hydroxylated monoclinic HfO2(001), with 7.6 bridging OH per nm², Cl atom (bonded to Si; one of 2 alike) of intact adsorbed SiCl4, coverage 0.95 per nm²
functional: HSE06 ΔSCF on r2SCAN+rVV10 geometries
remark: its lab check passed, but had no case like this
Cl 2p3/2 binding energy (referenced to the vacuum level of the adsorbate-free surface, calibrated to one measured line): 204.96 eV

diamond-cubic Ge (Fd-3m), Sb on Ge's site next to a vacancy of Ge, at the measured lattice, charge -1, spin 1, about C3v symmetry, nucleus: Ge with 4 Ge at 2.45 to 2.46 Å, 4.24 Å from the atom with the most spin, mean of 3 alike
functional: HSE06 hybrid DFT
remark: the ground state is unsure; probably depends on the cell's size
integrated spin magnetization in the atom's Voronoi volume: 0.023 electrons
local s-channel spin population (PAW-sphere projection): 0.002 electrons
p-orbital spin population in the atom's PAW sphere: 0.013 electrons

N diffusion toward the bulk at the Si/Ti-terminated (131) face of TiSi2 in the C54 phase, axes a < b < c, the most weakly bound atom of an adsorbed layer of 5.4 N atoms/nm² (4 per cell), with the others left on the surface, from its most stable site on the surface to that up to 2.15 Å deep
functional: BEEF-vdW + harmonic transition-state theory on rescaled rev-vdW-DF2 geometries and vibrations
remark: not checked against measurements; a lower route may have been missed
log₁₀ k (T = 200 °C, k in s⁻¹): 0.9
log₁₀ k (T = 300 °C, k in s⁻¹): 3.1
log₁₀ k (T = 400 °C, k in s⁻¹): 4.5

In-Ga-Zn oxide (amorphous, 3:1:1 metal atomic ratio), O atom (bonded to 3 In; 2.85 Å from the defect) at an O vacancy holding two H (charge 0; as two H on metals; the missing O was bonded to 1 In and 2 Ga; nearest metals Ga at 2.0 Å, Ga at 2.2 Å, In at 2.7 Å, In at 3.4 Å and In at 3.6 Å)
functional: LAK on r2SCAN geometries
remark: such values missed their lab check; a learned potential made the glass
oxygen-17 quadrupolar coupling C_Q: 4.26 MHz

monoclinic zirconia (P2_1/c, #14), Si incorporated on the Zr sublattice next to Nb incorporated on the Zr sublattice, charge 0, spin 1/2, about C1 symmetry, nucleus: O with 1 Nb at 2.01 Å and 2 Zr at 2.09 to 2.13 Å, 2.01 Å from the atom with the most spin
functional: HSE06 hybrid DFT
smallest-magnitude principal value of the ¹⁷O hyperfine tensor: 6.24 MHz
intermediate-magnitude principal value of the ¹⁷O hyperfine tensor: 6.63 MHz
¹⁷O HFC principal value Aii (greatest in magnitude): -7.15 MHz
core contribution to the ¹⁷O Fermi contact term: 1.46 MHz

amorphous indium-gallium oxide (1:5 In:Ga), O atom (bonded to 1 In and 2 Ga; 2.75 Å from the defect) at an O vacancy with one H 2.8 Å away (charge -1; as H on metal; the missing O was bonded to 3 Ga; the metals nearest to the vacant site are Ga at 1.5 Å, Ga at 1.7 Å, Ga at 2.2 Å, Ga at 3.2 Å and Ga at 3.3 Å)
functional: HSE06 on r2SCAN geometries
remark: such values missed their lab check; a learned potential made the glass; metals trap two of the electrons, and in HSE06 such forms are almost never as stable as charge +1
oxygen-17 quadrupolar coupling C_Q: -4.33 MHz

H2O2 adsorbed on the clean La2O3(0001) surface of the hexagonal phase, coverage 0.83 per nm², intact
functional: HSE06-D3//r2SCAN+rVV10
remark: at best metastable, as a reacted form is lower in r2SCAN+rVV10
adsorption energy, defined as E(adsorbate/surface) − E(surface) − E(free adsorbate): -0.94 eV

zinc-blende SiGe, missing Si atom next to Sb incorporated on the Si sublattice, an ordered alloy, net spin 0 μB at charge +1 and 1 μB at charge 0
functional: HSE06 hybrid DFT
remark: the same atoms are lower as another defect; the spin is unsure; from an extrapolated curve; such barriers missed their lab check, and real ones can be far lower
classical barrier to electron trapping by the defect in charge state +1, from configuration-coordinate curves: 0.96 eV